LDA predicts that hcp Ho (No. 194) (remark: 4f moments left out) has a local spin moment on Ho of 0.00 μ_B. In the lab, it shows an ordered moment of 9.7 μB (for Ho, approximate, conical spin arrangement about c axis, neutron diffraction).